Calculated properties

PBEsol, Reuss's bound at 300 K run on ScAuGe (P63mc) finished: Reuss lower bound on the bulk modulus at room temperature from GGA-PBEsol = 105.6 GPa